First-principles data

When the calcium gallium tin oxide CaGa2SnO6 (space group R-3, #148) is calculated with DFT (r2SCAN), the average volume per atom is 12.9 Å3/atom.

We ran TASK on Si substituting for Ge (SiGe) in iron gallium germanide Fe6GaGe (space group P4/mmm, #123) (substitution level 1/4) and found that its density of states within about 0.4 eV of the Fermi energy is 0.527 states/eV per atom, its spin polarisation near the Fermi level is -29.99 %, its total magnetic moment per cell is 62.59 Bohr magnetons and its largest atomic spin magnetic moment is 2.749 Bohr magnetons.

When the (10-11) surface plane of cobalt germanide Co5Ge3 (space group P63/mcm, #193) (9.3 Å slab) is calculated with r²SCAN+rVV10 (remark: doubtful: it includes the strain energy of another functional's geometry), the γ_surf is 1.77 J/m2.

We ran rev-vdW-DF2 on Bi substituting for Te (site 3 of 3) in 1T'-TaTe2 (space group C2/m) (1 in 18) (remark: doubtful: it includes the strain energy of another functional's geometry) and found that its substitutional energy is 1.18 eV.

We ran DFT (r2SCAN) on ordered Hf0.5Zr0.5Si0.5Ge0.5O4 (space group I-4m2, #119) and found that its average electron effective mass is 2.15 m₀.

When a (100)-oriented perovskite calcium hafnium sulfide surface (3.5 Å slab) is calculated with hybrid DFT (HSE06), the γ_surf is 0.97 J/m2.

When vanadium substituting for Pt in fluorite-type platinum dialuminide (substitution level 1/8) is calculated with DFT (PBEsol), the substitutional energy is 4.69 eV.

We ran hybrid DFT (HSE06) on the (010) surface of Rb2NaMnO4 (space group P21/m) (14.9 Å film) and found that its γ_surf is 0.36 J/m2.

When the (100) surface plane of Pt-Cu compound PtCu3 (space group I4/mmm, #139) (3.7 Å slab) is calculated with WC, the density of states within about 0.2 eV of the Fermi energy is 0.454 states/eV per atom.

When the (111) surface of Fe3Sn (space group Pm-3m) (6.5 Å film) is calculated with TM (remark: doubtful: it includes the strain energy of another functional's geometry), the γ_surf is 1.74 J/m2.

We ran MS1 on ordered K1.5Rb0.5CdCl2Br2 (space group Amm2, #38) (remark: doubtful: the cell and its end members may not have kept one structure) and found that its enthalpy of mixing ΔH_mix from the I4/mmm end members Rb2CdCl2Br2 and K2CdCl2Br2 is 0.888 meV per atom.

We ran DFT (r2SCAN) on a neutral F interstitial (F_i) in ScSi2NbO8 (space group I-4, #82) (48 atoms/cell) and found that its total magnetic moment per cell is 1 Bohr magnetons and its largest atomic spin magnetic moment is 0.502 Bohr magnetons.

We ran rev-vdW-DF2 on a neutral missing Zr atom (VZr) in ZrSHCl (space group R3m, #160) (28 atoms/cell) and found that its computed maximum bandgap in the neighbourhood of the Fermi energy is 1.929 eV and its computed ε(lowest unoccupied) − ε(highest occupied) is 0.000 eV.

We ran DFT (r2SCAN) on neutral interstitial B (B_i) in palladium boride Pd6B (space group C2/c, #15) (42 atoms/cell) and found that its largest displacement of a host atom is 0.118 Å.

We ran HSE12s+SOC on a (11-20) thin film of Y4C2Te (thickness: approx. 7 Å, indexing: ordered cell, substitution: Se for outermost Te) (remark: doubtful) and found that its work function is 2.70 eV.

When the La-Cu-Zn compound LaCu2Zn4 (space group I4/mmm, #139) is calculated with MACE-MPA-0 (machine-learned potential), the heat of formation is -0.20 eV atom⁻¹.